Simulation summary

rVV10 predicts that Ca2HgBr6 (C2/m) has a volume of 31.5 Å³ per atom.

MS-PBEl gives Cs<sub>2</sub>AgAs (Cmcm) a volume of 39.3 Å³ per atom.

DFT (LDA) gives K<sub>2</sub>TlCl<sub>3</sub> (Immm) a volume of 29.0 Å³ per atom.

DFT-PBEsol predicts that AgAuAl<sub>2</sub>O<sub>4</sub> (P-6m2) has a volume of 11.0 Å³ per atom.

Stillinger-Weber (force field) predicts that Cd<sub>3</sub>SSe<sub>2</sub> (Cc) has a volume of 26.7 Å³ per atom.

rev-vdW-DF2 gives AlInSe2 (Cm) a volume of 27.3 Å³ per atom.

DFT-PBEsol gives CuAlTe<sub>2</sub> (copper aluminum telluride) (I-42d) a volume of 26.9 Å³ per atom.

DFT-r2SCAN predicts that MgPb<sub>7</sub>Se<sub>7</sub>S (Cm) has a volume of 28.1 Å³ per atom.

SevenNet-0+D3(BJ) (machine-learned potential) predicts that Hf<sub>3</sub>Pt<sub>2</sub>Se<sub>10</sub> (C2/m) has a volume of 22.4 Å³ per atom.

OFR2 predicts that HfNbZr2Ti4As4 (Amm2) has a volume of 17.0 Å³ per atom.

PET-MAD-S 1.6 (machine-learned potential) predicts that Nb<sub>4</sub>RuRhAl<sub>6</sub> (P-3m1) has a volume of 15.4 Å³ per atom.

DFT-r2SCAN predicts that Cd<sub>4</sub>HgSeTe<sub>4</sub> (Cm) has a volume of 33.9 Å³ per atom.

HSE12s gives Hf<sub>6</sub>C<sub>3</sub>O<sub>2</sub> (C2/m) a volume of 13.1 Å³ per atom.

DFT-PBEsol predicts that Sr2CuF8 (C2/m) has a volume of 15.2 Å³ per atom.

DFT-HSE06 gives NaSr3PbB3N6 (R-3m) a volume of 15.3 Å³ per atom.

DFT-PBEsol gives Cs<sub>2</sub>RbKCd<sub>4</sub>P<sub>4</sub> (C2/m) a volume of 30.0 Å³ per atom.

DFT-PBEsol predicts that CsNaHgTe2 (I-4m2) has a volume of 34.7 Å³ per atom.

BEEF-vdW gives LaPd (P2<sub>1</sub>/m) a volume of 26.5 Å³ per atom.

PET-OMat-S (machine-learned potential) predicts that Sc<sub>5</sub>SbP<sub>3</sub>Se (Cm) has a volume of 20.5 Å³ per atom.

DFT-r2SCAN predicts that Cs<sub>4</sub>IrS<sub>3</sub>O (P1) (remark: not the ground state) has a volume of 32.6 Å³ per atom.

bond-order (force field) gives Cd<sub>6</sub>Te<sub>5</sub>Se (I222) (remark: doubtful: it relaxed to a cell whose proportions differ from the given one's by over 8%) a volume of 28.6 Å³ per atom.

MACE-MPA-0 (machine-learned potential) gives Fe5Al4Si (P4/mmm) a volume of 11.3 Å³ per atom.

PET-OMAD-S (machine-learned potential) predicts that Ga7N3As4 (R3) has a volume of 16.9 Å³ per atom.

DFT-PBEsol gives Nb<sub>6</sub>MoCr (I4/mmm) a volume of 16.4 Å³ per atom.